{"compound": "HfSiO4", "space_group": "I41/amd", "system": "interstitial H, charge -1, C2h symmetry", "method": "RPBE at r2SCAN's lattice", "mean distance from H to 2 Si neighbours (for the defect's H) [Å]": 1.604}